Computed values

[revPBE] infinite-layer CaFeO2 [P4/mmm]: electronic DOS in a window of about ±0.4 eV centered on the Fermi energy = 0.431 states/eV per atom, spin polarization P close to the Fermi level = -56.98 %, maximum spin magnetic moment on a single atom = 2.666 μB
[DFT-LDA] ordered Ta0.5Nb0.5Re [C2/m]: electronic DOS in a window of about ±0.4 eV centered on the Fermi energy = 0.591 states/eV per atom
[WC] BaAl4 [I4/mmm]: electronic DOS in a window of about ±0.4 eV centered on the Fermi energy = 0.288 states/eV per atom
[DFT-LDA] TaNbMo2S8 [Pm], 2:2 superlattice: electronic DOS in a window of about ±0.4 eV centered on the Fermi energy = 0.526 states/eV per atom
[SCAN] CoCuIn [P3m1]: electronic DOS in a window of about ±0.4 eV centered on the Fermi energy = 0.652 states/eV per atom, spin polarization P close to the Fermi level = -43.46 %, maximum spin magnetic moment on a single atom = 1.589 μB
[PBE+D2] Si6GeCSn4 [P-4m2], 1 + 1 superlattice: electronic DOS in a window of about ±0.4 eV centered on the Fermi energy = 0.215 states/eV per atom
[rSCAN] Ti2TaNbRu4 [P4/mmm], 1:1 superlattice: electronic DOS in a window of about ±0.4 eV centered on the Fermi energy = 0.634 states/eV per atom
[DFT (PBEsol)] Pt2CuAl [P4/mmm]: electronic DOS in a window of about ±0.4 eV centered on the Fermi energy = 0.199 states/eV per atom
[MS2] ordered Sn0.75Si0.125Ge0.125 [P-4m2], 1:1 superlattice: electronic DOS in a window of about ±0.4 eV centered on the Fermi energy = 0.065 states/eV per atom
[DFT-LDA] ordered Mo3Si0.5Ge0.5 [F4132], 2:2 superlattice: electronic DOS in a window of about ±0.4 eV centered on the Fermi energy = 0.445 states/eV per atom
[DFT (PBE)] PdNiGeSi [Pm]: electronic DOS in a window of about ±0.4 eV centered on the Fermi energy = 0.306 states/eV per atom
[rev-vdW-DF2] ordered HfBr1.5Cl1.5 [P-62m] (remark: doubtful): electronic DOS in a window of about ±0.4 eV centered on the Fermi energy = 0.288 states/eV per atom